DFT results

crystal; theory; remark; reaction energy with each species adsorbed separately [eV]
reaction Al(N(CH3)2)2(MeCp)* → Al(N(CH3)2)(MeCp)* + N(CH3)2* on Al/Sc-terminated Al3Sc(111); optB88-vdW//rev-vdW-DF2; this method puts whole depositions too far uphill; -0.10